When Mg6STe5 (space group No. 156) is calculated with PET-MAD-S 1.6 (machine-learned potential), the bulk modulus B is 37 GPa.
We ran PBEsol on Cs2NaYbI6 (space group Fm-3m) and found that its bulk modulus B is 14 GPa.
We ran GFN1-xTB (tight binding) on HfPt7 (space group No. 225) and found that its bulk modulus B is 149 GPa.
We ran MACE-MPA-0 (machine-learned potential) on Co3GaLa2 (space group No. 166) and found that its bulk modulus B is 93 GPa.
When CuFSeSr (space group No. 129) is calculated with PET-MAD-S 1.6 (machine-learned potential), the bulk modulus B is 66 GPa.
We ran vdW-DF2 on Al2PbS4 (space group No. 97) and found that its bulk modulus B is 36 GPa.
When Mo5Sn2V (space group No. 115) is calculated with MACE-MPA-0 (machine-learned potential), the bulk modulus B is 233 GPa.
When Bi2S4Sr (space group No. 166) (in the CaBi2S4 lattice) is calculated with rev-vdW-DF2, the bulk modulus B is 52 GPa.
When Sr3MgO (space group Pm-3m) is calculated with vdW-DF2, the bulk modulus B is 32 GPa.
When Co4PtTi (space group No. 216) is calculated with r²SCAN+rVV10 (remark: doubtful), the bulk modulus B is 216 GPa.
When AlCoTi3W (space group No. 38) is calculated with EAM (force field), the bulk modulus B is 126 GPa.
When CMgNb2 (space group No. 160) is calculated with SevenNet-0 (machine-learned potential), the bulk modulus B is 111 GPa.
When As2Ba3P (space group No. 189) is calculated with PET-OMat-S+D3(BJ) (machine-learned potential), the bulk modulus B is 36 GPa.
We ran PET-OMAD-S (machine-learned potential) on ordered HgSnAs0.5Sb1.5 (space group No. 5) and found that its bulk modulus B is 45 GPa.
We ran PBEsol on CaCl6Mn (space group No. 148) and found that its bulk modulus B is 25 GPa.
When AgAl2Co4Ni (space group No. 65) is calculated with MACE-MPA-0 (machine-learned potential), the bulk modulus B is 151 GPa.